compound; space group; case; theory; remark; result
Hf4TaN4; I4/m; -; GGA-PBEsol; -; min. optical phonon freq. at Γ (imag. as negative) 129.4 cm⁻¹
Ag4HgGe2S7; Cc; Au(Ag) (site 2 of 4), 1 of 8 replaced; PET-OMat-S (machine-learned potential); -; substitution energy 0.3 eV
Sc2Cu6Ge; C2/m; -; DFT-LDA; doubtful: it includes the strain energy of another functional's geometry; formation enthalpy -0.2 eV atom⁻¹
NbGe2; P3212; Zr(Nb), 1 of 9 replaced; HISS; -; density of states within about 0.4 eV of the Fermi energy 0.265 states/eV per atom
Ni9In2Sn; P4/mmm; -; r²SCAN; doubtful: two programs disagree under PBEsol; density of states within about 0.4 eV of the Fermi energy 0.714 states/eV per atom
Ag2InBS4; I-4; (100) surface plane, film thickness 5.5 Å; GGA-PBEsol; -; ionization potential (IP) 5.4 eV
AgIn8; I4/mmm; (100) surface plane, film thickness 19.6 Å; r²SCAN; -; density of states within about 0.2 eV of the Fermi energy 0.385 states/eV per atom
Ag3Zn3Al2; C2/m; (010) surface plane, film thickness 6.9 Å; GGA-PBEsol; -; density of states within about 0.2 eV of the Fermi energy 0.313 states/eV per atom